Formula, Symmetry, Theory, Remark, Result
Bi2Te2Se/SnS2 bilayer, -, r²SCAN+rVV10, -, Eb 13.0 meV Å⁻²; interlayer distance d 3.49 Å; interface dipole -0.0909 eV
InF3(10-11) (R-3c)/GeSe(100) (Pnma) interface, -, r²SCAN+rVV10, -, work of interfacial separation 0.437 J/m^2; minimum atom–atom distance between film and substrate 2.21 Å; interface dipole 2.94 eV
MgS(100) (Fm-3m)/Mg2NF(001) (I4_1/amd) interface, -, r²SCAN+rVV10, -, work of interfacial separation 0.563 J/m^2; minimum atom–atom distance between film and substrate 2.24 Å; interface dipole 0.908 eV
Ag(001) on a BaO-terminated BaZrO3(001) substrate, -, r²SCAN+rVV10 with HSE06 band edges, -, n-type SBH 2.12 eV
Ti5NbC3, C2/m, DFT-r2SCAN, -, cell volume per atom 13 Å^3/atom
"Nb(100) (Im-3m)/LaAlO3(100) (Pm-3m) interface, fit 2", -, r²SCAN+rVV10, -, minimum atom–atom distance between film and substrate 2.15 Å; interface dipole 1.53 eV
"Fm-3m Cu(100) on Fm-3m K2S(110), fit 3", -, r²SCAN+rVV10 with HSE06 band edges, this method failed a lab check: a barrier's change between two metals on one substrate, n-type SBH 0.665 eV; p-type SBH 2.69 eV
PdIn/ZnTe(001) contact, -, DFT-r2SCAN, -, interfacial energy σ 0.759 J/m^2